First-principles data

Crystal; Symmetry; Case; Functional; Remark; Result
free-standing (101) slab of polar orthorhombic (Pca21) Hf0.5Zr0.5O2 with 8 cation layers; -; polarization along the c axis, alternating Hf/Zr layers, coverage of 2 H2O per 37 Å² on each surface; PBEsol on r²SCAN+rVV10 geometries; not checked against measurements; parent-crystal ΔE vs. bulk monoclinic (P21/c) 55.2 meV per cation
interstitial O in a non-crystalline In-Ga-Zn mixed oxide (In:Ga:Zn = 1:2:1 by moles of metal); -; at a site where it rests at charge 0 as a peroxide ion, with O bonded to In at 2.14 Å, In at 2.20 Å, and O bonded to Zn at 2.01 Å, Zn at 2.21 Å, In at 2.25 Å; DFT-HSE06; "a learned potential made the glass; not checked against measurements, and a related check on crystals missed; a single hole may be bound too weakly; one site in one model"; defect correlation energy U_eff -1.21 eV
MoI adsorbed on Mo(110) already carrying 10.7 N adatoms per square nanometre; -; slab area 1.12 × 10⁻¹⁴ cm² per cell; rev-vdW-DF2; the layer rearranges into a lower form than its reference; "Bader charge on the adsorbate (net) 1.38 e; ΔΦ_ads -0.62 eV; largest harmonic frequency of the adsorbed species 337 cm⁻¹"
amorphous Si3N4 surface with 4.3 NH2 and 4.3 NH groups per nm²; -; "surface N atom (bonded to 2 H and Si, and to Zr of the adsorbate; donating 2 H bonds to N; 0.8 Å below the adsorbate-free surface's top heavy atom) beside intact adsorbed Zr(NMe2)4, surface concentration Γ = 0.86 nm⁻²"; r²SCAN on r²SCAN+rVV10 geometries; "one small patch, and a learned potential made the glass; the surface is metastable, as it has a lower form; partly dissociated, with a bond stretched by over 18%; a bond of the surface opens"; "Q_Bader of N (ground state) -1.76 e; Bader charge on core-ionised N, counting the hole's positive charge -1.54 e"
H interstitial near the amorphous Al2O3/amorphous InGaZnO4 interface; -; d = 5.2 Å from interface 2 into a-Al2O3, bonding: 1 O (q = +1), 1 Al (q = -1); DFT-r2SCAN; "one site in one model; a metastable level in HSE06; the same calculation in HSE06 missed its lab check"; (0/-1) charge transition level above the a-InGaZnO4 VBM 1.18 eV
an O vacancy near the interface of HfO2 on Si(001); -; 3.8 Å into the amorphous HfO2 from interface 1, the upper (001) face of Si against HfO2, at a site bonded to 4 Hf; DFT-r2SCAN; "one site in one model; one charge is only metastable; the same calculation in HSE06 missed its lab check"; trap energy ET − EV for the +1/0 transition, referenced to the Si valence band 1.57 eV
gas-phase ion-pair dissociation e⁻ + RuH2Cl2 → RuHCl2⁺ + H⁻ + e⁻; -; -; B2GP-PLYP-D3(BJ)//ωB97X-D3(BJ); not checked against measurements; thermochemical reaction threshold ΔE(0 K) 11.46 eV
isolated system of one neutral germanium atom and one neutral cadmium atom; -; lowest state found, φ defined by V(r) = (Z_1Z_2e²/4πε_0r)φ(r); scalar-relativistic r²SCAN; not checked against measurements; "V(r)/[Z₁Z₂e²/(4πε₀r)] at a separation of 0.8 Å 0.0161; V(r)/[Z₁Z₂e²/(4πε₀r)] at a separation of 0.9 Å 0.0114; V(r)/[Z₁Z₂e²/(4πε₀r)] at a separation of 1 Å 0.00791; V(r)/[Z₁Z₂e²/(4πε₀r)] at a separation of 1.1 Å 0.00541; V(r)/[Z₁Z₂e²/(4πε₀r)] at a separation of 1.2 Å 0.00371; V(r)/[Z₁Z₂e²/(4πε₀r)] at a separation of 1.3 Å 0.00255"
α-cristobalite SiO2(101) surface with 4.9 single silanol groups per nm²; -; "N atom (in C4H12N2Si; bonded to 2 C and Si) of the adsorbed product of the step O-SiH(NMe2)2* + H → O-Si(NMe2)2* + H2 (earlier: SiH(NMe2)3 binds at O-H and loses NMe2 as HNMe2), surface concentration Γ = 0.61 nm⁻²"; PBEsol ΔSCF on r²SCAN+rVV10 geometries; "its lab check passed, but had no case like this; the product may have lower forms"; BE(N 1s) relative to E_vac of the surface prior to adsorption (single-line experimental calibration) 404.26 eV
polar orthorhombic (Pca21) ZrO2 with Nd on 6.25% of the cation sites and compensating vacancies on 1.56% of the O sites; -; (111) film at 0% biaxial strain, one quasi-random Zr30Nd2O63 cell; DFT-PBEsol; not checked against measurements; "εr^S (static, mean) 27.2; out-of-plane static relative permittivity of the film, strain-clamped 27.2; average high-frequency dielectric constant ε∞ 5.45; clamped static relative permittivity along a (long axis) 22.9; ε22^S (static) 29.1; polar-axis (c) static dielectric constant, strain-clamped 29.7"
H interstitial near the amorphous HfO2/amorphous InGaZn4O7 interface; -; d = 5.8 Å from interface 1 into a-InGaZn4O7, bonding: 1 O (q = +1), 1 In (q = -1); TASK; "one site in one model; one charge is only metastable; the glass itself may hold the carrier; the same calculation in HSE06 missed its lab check"; (+1/-1) charge transition level above the a-InGaZn4O7 VBM 2.35 eV
amorphous HfO2 film on amorphous InGa3Zn2O8; -; "In atom (bonded to 5 O at 2.06 to 2.36 Å; 6.0 Å into the amorphous InGa3Zn2O8 from the interface) in a stack"; r²SCAN ΔSCF on HSE06 geometries; "atoms' shifts narrowly missed their lab check; one small model of the interface"; In 3d binding energy shift relative to the average inside the amorphous InGa3Zn2O8 0.21 eV
gas-phase dissociative ionization e⁻ + MoCp(allyl)(CO) → Mo(allyl)(CO)⁺ + Cp + 2 e⁻; -; -; B2GP-PLYP-D3(BJ)//ωB97X-D3(BJ); "not checked against measurements; a ground state's spin is unsure"; thermochemical reaction threshold ΔE(0 K) 11.50 eV
the reaction RhCl(CO)2* → RhCl(CO)* + CO* on Rh(111) precovered with 3.0 Cl per nm²; -; 1.01 nm² cell; harmonic transition-state theory on rev-vdW-DF2; this method missed its lab check on clean surfaces' barriers; "log10 k_fwd (s⁻¹) at 200 °C 11.9; log10 k_fwd (s⁻¹) at 300 °C 12.1; log10 k_fwd (s⁻¹) at 400 °C 12.2; log₁₀(k_−1/s⁻¹), reverse step, per site with θ = 1 for each reacting adsorbate, T = 300 °C 7.6; log10 of the reactive uptake coefficient at 300 °C, excluding site blocking by the layer 0.0"
gaseous CH3I; -; name: iodomethane; PBE0-D3(BJ)//ωB97X-D3(BJ); -; "ionisation energy (vertical) 9.39 eV; IE_ad 9.31 eV"
aqueous-phase HF attack on a GeH(GeH3)2–H cluster representing germanium with cleavage of the Ge–H bond; -; 1 M etchant, +2 explicit H2O, direct reaction, no adduct formed; ωB97M-V/SMD//B3LYP-D4; "this method missed its lab check; ωB97M-V's barriers for Ge and SiGe are far above those from measured etch rates"; "electronic part (gas phase) of the Gibbs activation barrier at 25 °C 153.2 kJ mol⁻¹; implicit-solvent correction to the activation free energy at 25 °C -44.0 kJ mol⁻¹; vibrational zero-point term in the activation Gibbs energy at T = 25 °C -4.3 kJ mol⁻¹; ΔH‡_thermal (25 °C, excl. ZPE) 0.6 kJ mol⁻¹; entropic barrier −TΔS‡ at 25 °C 48.3 kJ mol⁻¹"
aqueous conversion of [Co(CO3)(H2O)4] (distorted octahedral, quartet, ligand bound by 2 O) to [Co(CO3)(H2O)5] (octahedral, quartet, ligand bound by 1 O); -; "balanced by liquid water; ligand, in any protonation state: carbonate"; ωB97M-V/SMD//B3LYP-D4 with no outer waters; not checked against measurements; ΔG°(25 °C) 12.9 kJ mol⁻¹
diamond cubic Si; Fd-3m; Ge on Si's site; DFT-HSE06; -; only thermodynamically stable charge state 0.00 e
isolated system of one neutral iodine atom and one neutral hafnium atom; -; lowest state found, φ defined by V(r) = (Z_1Z_2e²/4πε_0r)φ(r); scalar-relativistic r²SCAN; not checked against measurements; "V(r)/[Z₁Z₂e²/(4πε₀r)] at a separation of 0.4 Å 0.0604; V(r)/[Z₁Z₂e²/(4πε₀r)] at a separation of 0.45 Å 0.0468; V(r)/[Z₁Z₂e²/(4πε₀r)] at a separation of 0.5 Å 0.0370; V(r)/[Z₁Z₂e²/(4πε₀r)] at a separation of 0.6 Å 0.0241; V(r)/[Z₁Z₂e²/(4πε₀r)] at a separation of 0.7 Å 0.0161; V(r)/[Z₁Z₂e²/(4πε₀r)] at a separation of 0.8 Å 0.0108"
reaction 22/5 Al3Sc(s) + ScCp2Cl(g) → 33/10 Al4C3(s) + 0.03333 Sc2C3(s) + 1/3 ScCl3(s) + 5 ScH2(s); -; -; RPBE//rev-vdW-DF2; this method missed its lab check, putting depositions too far uphill; "reaction energy from total electronic energies -1.02 eV; ΔrG at 200 °C, pi = 1 bar for every gas -0.35 eV; ΔrG at 300 °C, pi = 1 bar for every gas 0.03 eV; ΔrG at 400 °C, pi = 1 bar for every gas 0.40 eV"
an isolated pair of neutral H and Y atoms; -; lowest electronic state found, head-on collision, by centre-of-mass energy; scalar-relativistic r²SCAN; not checked against measurements; "distance of closest approach at 1 eV 1.285 angstrom; distance of closest approach at 3 eV 1.185 angstrom; distance of closest approach at 10 eV 0.986 angstrom; distance of closest approach at 30 eV 0.757 angstrom; distance of closest approach at 100 eV 0.519 angstrom; distance of closest approach at 300 eV 0.3257 angstrom"
perovskite BaSnO3; -; (001) film at +2% biaxial strain, space group P4/mmm, pseudocubic axes a ≤ b; PBEsol on r²SCAN+rVV10 geometries; not checked against measurements; "mean Born effective charge Z*aa of O -2.42 e; bb component of the Born effective charge tensor averaged over O sites -2.42 e; average Born effective charge of O along the c axis -2.40 e"
gaseous Ta(SiCl3)Cl4; -; name: tetrachloro(trichlorosilyl)tantalum; ωB97X-D3(BJ); -; E_ZPE 0.327 eV
magnesium- and hafnium-codoped wurtzite AlN, with 16.7% and 16.7% of cation sites occupied, respectively; -; (0001) film, -2% epitaxial strain, one Al32Mg8Hf8N48 SQS supercell; DFT-PBEsol; not checked against measurements; "a 3.179 angstrom; unit-cell parameter c 5.137 angstrom"